First-principles data

PBE run on SrEuAl₈ (space group Cmmm, #65) finished: longest Eu bond length in the first coordination shell = 3.562 Å